| compound | space group | case | functional | remark | result |
|---|---|---|---|---|---|
| Cu2ZnSiSe3S | Cm | - | r²SCAN | - | largest principal value of the r2SCAN BTE lattice thermal conductivity tensor at 300 K 5.62 W/m-K |
| GaInSeS2 | Cmc21, orthorhombic | - | HSE06 | - | calculated Eg 2.64 eV |
| Ga4Co5Mn | P4/mmm, tetragonal | temperature: 300 | Boltzmann equation in r2SCAN | without scattering by electrons or spins; metallic, and in good metals electrons carry most of the heat; the lattice part leaves out scattering by electrons, so may be too high | κl,avg (300 K, phonon BTE, r2SCAN) 17.64 W/m-K; lowest principal lattice thermal conductivity at 300 K from the phonon Boltzmann equation with r2SCAN force constants 14.20 W/m-K; anisotropy factor κ_lat(max)/κ_lat(min) at T = 300 K from the BTE with the r2SCAN meta-GGA 1.36 |
| ThLa2S5 | Pnma, orthorhombic | - | r²SCAN | - | largest principal value of the r2SCAN BTE lattice thermal conductivity tensor at 300 K 2.74 W/m-K |
| CdAg2SiS4 | I-42m, tetragonal | - | HSE06 | - | volume 22.5 A^3/atom |
| In2ScS4 | R-3m, rhombohedral | - | isotropic Eliashberg theory in r2SCAN | - | isotropic Eliashberg Tc (r2SCAN) 7.3 K |
| thortveitite-type zinc pyrophosphate | - | (110) face | r²SCAN | - | ionization potential (IP) 7.74 eV |
| RbInW2O8 | P-3m1 | - | r²SCAN | - | bulk modulus B 32 GPa |
| α-zinc pyrovanadate | - | gap: HSE06, wavelength: 589, thickness: 500 | r2SCAN+rVV10 with independent particles and HSE06's gap, where absorption reaches 1 per μm | by direct transitions alone, 0.15 eV above the indirect gap | E(α = 1 μm⁻¹) 4.10 eV |
| MnK2Br5 | I4mm, tetragonal | - | HSE06 | - | calculated smallest direct band-gap energy Eg,dir 1.42 eV; calculated SOC-corrected band gap 1.21 eV |
| Ru2Dy5Te2 | Cmcm, orthorhombic | - | r²SCAN | - | shear modulus G 22 GPa; tensile modulus 60 GPa |
| Y3GeN2 | P63/mmc, hexagonal | - | Meep, on r2SCAN | - | extinction ratio of the wire-grid polariser at a wavelength of 248 nm 23.6 dB; TM transmittance of the wire-grid polarizer at 248 nm 47 % |
| PdLi2Ge | F-43m, cubic | wavelength: 633, thickness: 10 | r²SCAN | - | plasma energy (minimum over polarisation directions) 7.45 eV; ωp,mid/ωp,max (principal values) 1; optical reflectance for 633 nm light 91 %; −ε′/ε″ (633 nm) 5.65; color coordinate L* 93; CIELAB a* -6 |
| NbTi8 | P6/mmm, hexagonal | - | GGA-PBEsol | - | shear modulus G 44 GPa; tensile modulus 118 GPa |
| Pr2TiO5 | Pnma | - | r²SCAN | 4f moments left out | net magnetization 0.00 μ_B/atom |
| AlPSe2S2 | C2, monoclinic | - | r2SCAN+rVV10 | - | ρ_calc 2.94 g/cm3; E_hull (compound itself excluded from the hull) 21 meV per atom; cohesive energy (E_coh) 3.70 eV/atom |